HSE06 gives Pt substituting for Ag in Ag3NO3Se in R3c (1 in 12) a ΔE_sub of 1.61 eV.

PET-OMAD-S (machine-learned potential) predicts that Pb substituting for In (site 2 of 2) in In3BiTe4 in Pmmn (1 in 12) has a ΔE_sub of -0.10 eV.

HSE06 predicts that Zn substituting for Al (11-fold site) in Fe5Al8 in I-43m (1 in 16) (remark: doubtful: it includes the strain energy of another functional's geometry) has a ΔE_sub of 0.07 eV.

PBEsol predicts that Sn_V in D022 Pt3V in #139 (1 in 9) has a ΔE_sub of 0.79 eV.

HSE06 gives C_N (next to 5 Ta) in MoTa5N6 in #157 (1 in 18) a ΔE_sub of 0.81 eV.

optB88-vdW gives Na substituting for Li in LiLaC2N4 in P21/m (1 in 4) (remark: doubtful: it includes the strain energy of another functional's geometry) a ΔE_sub of 0.68 eV.

r²SCAN+rVV10 gives Rh_Ni in Ni3Si in #221 (1 in 24) a ΔE_sub of 0.23 eV.

SOGGA predicts that Ta_Nb in FeCr3Nb2 in #166 (1 in 8) (remark: doubtful: it includes the strain energy of another functional's geometry) has a ΔE_sub of -0.23 eV.

vdW-DF-C09 predicts that Cd_Sn in SnSr2O4 in #64 (1 in 4) has a ΔE_sub of 4.79 eV.

PBEsol gives Cu substituting for Pt (site 2 of 2) in D024 TiPt3 in P63/mmc (1 in 24) a ΔE_sub of 0.69 eV.

PBEsol predicts that Sn_V in V2Mg3O8 in #64 (1 in 4) has a ΔE_sub of 5.76 eV.

PET-OMat-S (machine-learned potential) predicts that Bi_Ge (site 2 of 4) in SnGe2Se2Te in #156 (1 in 12) has a ΔE_sub of 0.13 eV.

HSE06 gives Pt_Co in Al4Ni3Co in #12 (1 in 4) (remark: doubtful: it includes the strain energy of another functional's geometry) a ΔE_sub of -1.11 eV.

HSE06 predicts that Rh_Al in AlB2 in #191 (1 in 18) (remark: doubtful) has a ΔE_sub of 0.17 eV.

rMS-RPBEl gives Pt_Ir in Al4Cu2NiIr in #35 (1 in 4) (remark: doubtful: it includes the strain energy of another functional's geometry) a ΔE_sub of -0.02 eV.

PBEsol gives W_Re in ReBa2LiN4 in #11 (1 in 4) (remark: doubtful: two programs disagree under PBEsol) a ΔE_sub of 0.90 eV.

HSE06 predicts that Zr_W in hexagonal Laves phase WBe2 (1 in 12) (remark: doubtful: it includes the strain energy of another functional's geometry) has a ΔE_sub of 1.47 eV.

HSE06 gives Mo_Nb (site 3 of 3) in V2WNb3C6 in #6 (1 in 6) (remark: doubtful: the cell isn't fully relaxed) a ΔE_sub of 1.56 eV.

HSE06 gives Te_I in AcSrO2I in #107 (1 in 5) (remark: doubtful: it includes the strain energy of another functional's geometry) a ΔE_sub of 2.30 eV.

PET-OMat-S (machine-learned potential) predicts that Zn substituting for Rh (12-fold site) in Rh2Al5 in P63/mmc (1 in 8) has a ΔE_sub of 2.92 eV.

PET-OMAD-S (machine-learned potential) predicts that C_N (site 3 of 4) in Al3Ga2N4P in #160 (1 in 12) has a ΔE_sub of 2.34 eV.

SevenNet-l3i5 (machine-learned potential) predicts that Se_Br in YClBr2 in #12 (1 in 16) (remark: doubtful: it includes the strain energy of another functional's geometry) has a ΔE_sub of 2.20 eV.

optB88-vdW predicts that O_N (site 2 of 4) in ScYN2 in #10 (1 in 12) (remark: doubtful: it includes the strain energy of another functional's geometry) has a ΔE_sub of -3.32 eV.

r²SCAN+D3(BJ)-ATM gives P substituting for S (site 6 of 6) in Cd4Hg3S6Se in P1 (1 in 12) (remark: doubtful: it includes the strain energy of another functional's geometry) a ΔE_sub of 2.05 eV.

PBEsol predicts that Ti substituting for Nb in Nb6FeSn in Pm-3 (1 in 24) (remark: doubtful) has a ΔE_sub of -0.35 eV.

PBEsol predicts that K_La (site 1 of 2) in La6Sb5Se in #12 (1 in 18) has a ΔE_sub of 2.40 eV.

GAM gives Cs_Ba in BiAgBa in #194 (1 in 8) a ΔE_sub of 1.16 eV.

r2SCAN gives Zr substituting for W in WMoNi2 in P4/mmm (1 in 8) a ΔE_sub of -0.86 eV.

MACE-MPA-0 (machine-learned potential) predicts that Zr_Ta (site 2 of 3) in ordered Ta1.5Nb1.5WC2 in #156 (1 in 12) has a ΔE_sub of -0.10 eV.

PBEsol gives La substituting for Ba in BaCu in R-3m (1 in 14) a ΔE_sub of 0.15 eV.

PET-OMat-S (machine-learned potential) predicts that Mn substituting for Fe in FeCo5 in P-62m (1 in 6) has a ΔE_sub of 0.22 eV.

PBEsol predicts that Cl_P (4-fold site) in Pd4Sr2P3 in #119 (1 in 15) has a ΔE_sub of 0.45 eV.